Computed values

## splitting of surface-bound MoF3 into surface-bound MoF2 and one fluorine adatom on the (001) face of beta-Mo2N terminated by molybdenum and nitrogen
rev-vdW-DF2 results
Mo-F bond length in the transition state (breaking bond): 3.60 Å
abs(ν_imag) at the TS, rigid slab: 102 cm^-1
Bader charge on the adsorbate in the transition state (net): -1.34 e
ΔZPE‡ (forward): -0.03 eV

## *MoF2 → *MoF + *F on Mo(110) predosed with carbon to 10.7 atoms nm⁻², A = 1.12 nm²
rev-vdW-DF2 results
remark: the layer has a lower arrangement that the search missed; the surface itself rearranges; the layer rearranges into a higher form than its reference, and a lower one may exist; may include a further rebuilding of the surface; the saddle is mainly another motion than the bond's breaking
Mo-F bond length in the transition state (breaking bond): 3.21 Å
abs(ν_imag) at the TS, rigid slab: 76 cm^-1
Bader charge on the adsorbate in the transition state (net): -0.07 e
ΔZPE‡ (forward): 0.00 eV